Computed values

With Stillinger-Weber (force field), we obtain for Cd₂Zn₄S₃Se₃ in P3m1, no. 156 a Hill-averaged shear modulus G_H of 34.69 GPa, a polycrystalline Young's modulus (Hill) of 89.69 GPa, a C11 of 115.5 GPa, a C12 of 50.74 GPa, a C13 of 46.35 GPa and a C33 of 131.9 GPa. With DFT (PBEsol), we obtain for Sr₂InTaO₆ in C2/m, no. 12 a Hill-averaged shear modulus G_H of 68.36 GPa, a polycrystalline Young's modulus (Hill) of 179.2 GPa, a Poisson's ratio from the Hill-averaged bulk and shear moduli of 0.310, a v_L (polycrystal) of 5.944 km s⁻¹ and a shear sound speed (polycrystalline) of 3.117 km s⁻¹. Calculations on Cs₂RbKCl₄ in P2/m, no. 10 with DFT (PBEsol) yield a Hill-averaged shear modulus G_H of 7.64 GPa, a polycrystalline Young's modulus (Hill) of 19.73 GPa, a highest Gamma-point phonon wavenumber of the calculated cell of 144.2 1/cm, a Poisson's ratio from the Hill-averaged bulk and shear moduli of 0.291, a v_L (polycrystal) of 2.935 km s⁻¹ and a shear sound speed (polycrystalline) of 1.594 km s⁻¹. With PET-MAD-S 1.6 (machine-learned potential), we obtain for Ag₂ScGaSe₄ in I4̄, no. 82 a Hill-averaged shear modulus G_H of 10.34 GPa, a polycrystalline Young's modulus (Hill) of 29.10 GPa, a C11 of 60.01 GPa, a C12 of 47.87 GPa, a C13 of 47.18 GPa and a C33 of 61.21 GPa. Calculations on LaPd₂In in R3̄m, no. 166 with PET-OMAD-S (machine-learned potential) yield a Hill-averaged shear modulus G_H of 23.98 GPa, a polycrystalline Young's modulus (Hill) of 64.75 GPa, a C11 of 126.1 GPa, a C12 of 71.85 GPa, a C13 of 46.39 GPa and a C33 of 88.21 GPa. Calculations on MgSc2O in R3m with SevenNet-l3i5 (machine-learned potential) yield a Hill-averaged shear modulus G_H of 41.88 GPa, a polycrystalline Young's modulus (Hill) of 111.6 GPa, a C11 of 186.1 GPa, a C12 of 117.6 GPa, a C13 of 49.25 GPa and a C33 of 199.6 GPa. With DFT-LDA, we obtain for Mg₂HgZnSe₄ in Pmm2, no. 25 a Hill-averaged shear modulus G_H of 17.89 GPa, a polycrystalline Young's modulus (Hill) of 48.55 GPa, a highest Gamma-point phonon wavenumber of the calculated cell of 295.7 1/cm, a Poisson's ratio from the Hill-averaged bulk and shear moduli of 0.356, a v_L (polycrystal) of 3.905 km s⁻¹ and a shear sound speed (polycrystalline) of 1.844 km s⁻¹. Calculations on AgGa₃As₂Se₂ in P4̄m2, no. 115 with DFT-LDA yield a Hill-averaged shear modulus G_H of 28.40 GPa, a polycrystalline Young's modulus (Hill) of 75.21 GPa, a C11 of 116.8 GPa, a C12 of 36.42 GPa, a C13 of 58.19 GPa and a C33 of 102.5 GPa. Calculations on V₃Cu₂ in I4/mmm, no. 139 with SevenNet-0 (machine-learned potential) yield a Hill-averaged shear modulus G_H of 44.38 GPa, a polycrystalline Young's modulus (Hill) of 125.0 GPa, a C11 of 270.2 GPa, a C12 of 212.9 GPa, a C13 of 197.1 GPa and a C33 of 300.5 GPa. With SevenNet-0 (machine-learned potential), we obtain for Sr₃Y₄O₉ in R3, no. 146 a Hill-averaged shear modulus G_H of 43.75 GPa, a polycrystalline Young's modulus (Hill) of 115.3 GPa, a C11 of 179.8 GPa, a C12 of 87.72 GPa, a C13 of 55.40 GPa and a C33 of 195.7 GPa. With MACE-MPA-0 (machine-learned potential), we obtain for Pd2Tl3 in P-3m1 a Hill-averaged shear modulus G_H of 12.02 GPa, a polycrystalline Young's modulus (Hill) of 33.58 GPa, a C11 of 65.97 GPa, a C12 of 45.68 GPa, a C13 of 41.78 GPa and a C33 of 104.3 GPa. Calculations on PbGe₃Si₈ in P3m1, no. 156 with PET-OMAD-S (machine-learned potential) yield a Hill-averaged shear modulus G_H of 38.78 GPa, a polycrystalline Young's modulus (Hill) of 98.88 GPa, a C11 of 130.1 GPa, a C12 of 45.80 GPa, a C13 of 40.87 GPa and a C33 of 143.9 GPa. Calculations on Hg₆S₂Te₃Se in P1, no. 1 with Stillinger-Weber (force field) yield a Hill-averaged shear modulus G_H of 16.61 GPa, a polycrystalline Young's modulus (Hill) of 44.86 GPa, a highest Gamma-point phonon wavenumber of the calculated cell of 332.0 1/cm, an energy of mixing ΔE_mix (reference states: Hg₃SSe₂ and Hg₃STe₂, both in space group Cc) of 3.036 meV per atom, a Poisson's ratio from the Hill-averaged bulk and shear moduli of 0.351 and a v_L (polycrystal) of 2.989 km s⁻¹. Calculations on Mn2Fe2PdCo in P2/m with MACE-MPA-0 (machine-learned potential) yield a Hill-averaged shear modulus G_H of 71.11 GPa, a polycrystalline Young's modulus (Hill) of 168.9 GPa, a Poisson's ratio from the Hill-averaged bulk and shear moduli of 0.188, a v_L (polycrystal) of 4.609 km s⁻¹, a shear sound speed (polycrystalline) of 2.858 km s⁻¹ and a Debye temperature derived from elastic moduli of 406.4 K. With SevenNet-0 (machine-learned potential), we obtain for Zr2FeGe in P21/m a Hill-averaged shear modulus G_H of 27.28 GPa, a polycrystalline Young's modulus (Hill) of 76.41 GPa, a Poisson's ratio from the Hill-averaged bulk and shear moduli of 0.400, a v_L (polycrystal) of 4.796 km s⁻¹, a shear sound speed (polycrystalline) of 1.955 km s⁻¹ and a Debye temperature derived from elastic moduli of 251.0 K. With MACE-MPA-0 (machine-learned potential), we obtain for YAgTeSe in Cmm2 a Hill-averaged shear modulus G_H of 21.37 GPa, a polycrystalline Young's modulus (Hill) of 54.74 GPa, a highest Gamma-point phonon wavenumber of the calculated cell of 159.6 1/cm, a Poisson's ratio from the Hill-averaged bulk and shear moduli of 0.281, a v_L (polycrystal) of 3.388 km s⁻¹ and a shear sound speed (polycrystalline) of 1.871 km s⁻¹. With SevenNet-0 (machine-learned potential), we obtain for LuRhH₆ in R3̄m, no. 166 a Hill-averaged shear modulus G_H of 24.83 GPa, a polycrystalline Young's modulus (Hill) of 68.17 GPa, a C11 of 118.5 GPa, a C12 of 69.53 GPa, a C13 of 64.53 GPa and a C33 of 182.7 GPa. With MACE-MPA-0 (machine-learned potential), we obtain for BaRhZn₂ in R3̄m, no. 166 a Hill-averaged shear modulus G_H of 17.40 GPa, a polycrystalline Young's modulus (Hill) of 46.55 GPa, a C11 of 110.8 GPa, a C12 of 44.63 GPa, a C13 of 18.35 GPa and a C33 of 68.07 GPa. Calculations on Pd₆AgAu₃Sn₂ in Cm, no. 8 with MACE-MPA-0 (machine-learned potential) yield a Hill-averaged shear modulus G_H of 36.55 GPa, a polycrystalline Young's modulus (Hill) of 100.2 GPa, a highest Gamma-point phonon wavenumber of the calculated cell of 169.1 1/cm, an energy of mixing ΔE_mix (reference states: Pd₃Ag₂Sn and Pd₃Au₂Sn, both in space group Cmmm) of -4.211 meV per atom, a Poisson's ratio from the Hill-averaged bulk and shear moduli of 0.370 and a v_L (polycrystal) of 3.724 km s⁻¹. Calculations on CdHg₃Se₂STe in Cm, no. 8 with PET-MAD-S 1.6 (machine-learned potential) yield a Hill-averaged shear modulus G_H of 12.61 GPa, a polycrystalline Young's modulus (Hill) of 34.68 GPa, a highest Gamma-point phonon wavenumber of the calculated cell of 237.6 1/cm, an energy of mixing ΔE_mix (reference states: CdHg₃Se₃Te and CdHg₃S₃Te, both in space group R3m) of 2.033 meV per atom, a Poisson's ratio from the Hill-averaged bulk and shear moduli of 0.375 and a v_L (polycrystal) of 2.972 km s⁻¹. Calculations on Mg3SnTe4 in P4/mmm with DFT (PBEsol) yield a Hill-averaged shear modulus G_H of 29.64 GPa, a polycrystalline Young's modulus (Hill) of 74.02 GPa, a C11 of 85.21 GPa, a C12 of 40.60 GPa, a C13 of 20.35 GPa and a C33 of 108.6 GPa. With MACE-MPA-0 (machine-learned potential), we obtain for TiNbRu₄Rh₂Al₄ in C2/m, no. 12 a Hill-averaged shear modulus G_H of 112.6 GPa, a polycrystalline Young's modulus (Hill) of 290.4 GPa, a highest Gamma-point phonon wavenumber of the calculated cell of 315.8 1/cm, an energy of mixing ΔE_mix (reference states: TiRu₂RhAl₂ and NbRu₂RhAl₂, both in space group Cmmm) of -6.980 meV per atom, a Poisson's ratio from the Hill-averaged bulk and shear moduli of 0.290 and a v_L (polycrystal) of 6.745 km s⁻¹. Calculations on Co₃NiTe₈ in R3̄, no. 148 with PET-OMat-S (machine-learned potential) yield a Hill-averaged shear modulus G_H of 45.67 GPa, a polycrystalline Young's modulus (Hill) of 115.7 GPa, a highest Gamma-point phonon wavenumber of the calculated cell of 201.8 1/cm, an energy of mixing ΔE_mix (reference states: NiTe₂ and CoTe₂, both in space group Pa3̄) of 1.861 meV per atom, a Poisson's ratio from the Hill-averaged bulk and shear moduli of 0.267 and a v_L (polycrystal) of 4.195 km s⁻¹. With DFT-LDA, we obtain for kesterite Cu₂ZnGeSe₄ a Hill-averaged shear modulus G_H of 32.07 GPa, a polycrystalline Young's modulus (Hill) of 84.25 GPa, a C11 of 102.5 GPa, a C12 of 61.89 GPa, a C13 of 61.94 GPa and a C33 of 100.9 GPa. Calculations on HfTiCu in I4mm with PET-MAD-S 1.6 (machine-learned potential) yield a Hill-averaged shear modulus G_H of 51.88 GPa, a polycrystalline Young's modulus (Hill) of 134.8 GPa, a C11 of 172.3 GPa, a C12 of 63.28 GPa, a C13 of 98.12 GPa and a C33 of 144.2 GPa. Calculations on Sr2CdCu in R3m with MACE-MPA-0 (machine-learned potential) yield a Hill-averaged shear modulus G_H of 8.02 GPa, a polycrystalline Young's modulus (Hill) of 21.05 GPa, a C11 of 34.09 GPa, a C12 of 19.59 GPa, a C13 of 10.95 GPa and a C33 of 23.92 GPa. With MACE-MPA-0 (machine-learned potential), we obtain for TaMnRh₂ in P4/mmm, no. 123 a Hill-averaged shear modulus G_H of 98.22 GPa, a polycrystalline Young's modulus (Hill) of 255.9 GPa, a C11 of 283.1 GPa, a C12 of 151.7 GPa, a C13 of 183.4 GPa and a C33 of 372.2 GPa. Calculations on AcLuO₂Se in C2/m, no. 12 with MACE-MPA-0+D3(BJ) (machine-learned potential) yield a Hill-averaged shear modulus G_H of 45.09 GPa, a polycrystalline Young's modulus (Hill) of 116.5 GPa, a highest Gamma-point phonon wavenumber of the calculated cell of 478.4 1/cm, a Poisson's ratio from the Hill-averaged bulk and shear moduli of 0.292, a v_L (polycrystal) of 4.124 km s⁻¹ and a shear sound speed (polycrystalline) of 2.235 km s⁻¹. With DFT (r2SCAN), we obtain for CaCdF4 in P4/mmm a Hill-averaged shear modulus G_H of 39.24 GPa, a polycrystalline Young's modulus (Hill) of 104.3 GPa, a highest Gamma-point phonon wavenumber of the calculated cell of 404.5 1/cm, an energy of mixing ΔE_mix (reference states: CaF₂ and CdF₂, both in space group Fm3̄m) of 2.399 meV per atom, a Poisson's ratio from the Hill-averaged bulk and shear moduli of 0.330 and a v_L (polycrystal) of 5.704 km s⁻¹. Calculations on CuHg₂AlSeS₃ in Cm, no. 8 with DFT (PBEsol) yield a Hill-averaged shear modulus G_H of 21.70 GPa, a polycrystalline Young's modulus (Hill) of 58.92 GPa, a highest Gamma-point phonon wavenumber of the calculated cell of 402.9 1/cm, an energy of mixing ΔE_mix (reference states: CuHg₂AlS₄ and CuHg₂AlSe₄, both in space group I4̄2m) of 2.834 meV per atom, a Poisson's ratio from the Hill-averaged bulk and shear moduli of 0.358 and a v_L (polycrystal) of 3.965 km s⁻¹. Calculations on Sc3Y2GaN6 in P3m1 with PET-MAD-S 1.6 (machine-learned potential) yield a Hill-averaged shear modulus G_H of 60.23 GPa, a polycrystalline Young's modulus (Hill) of 158.0 GPa, a C11 of 184.5 GPa, a C12 of 136.8 GPa, a C13 of 80.74 GPa and a C33 of 297.7 GPa. With Stillinger-Weber (force field), we obtain for Cd₆S₄SeTe in P3m1, no. 156 a Hill-averaged shear modulus G_H of 33.96 GPa, a polycrystalline Young's modulus (Hill) of 84.95 GPa, a C11 of 103.4 GPa, a C12 of 35.16 GPa, a C13 of 31.20 GPa and a C33 of 108.8 GPa.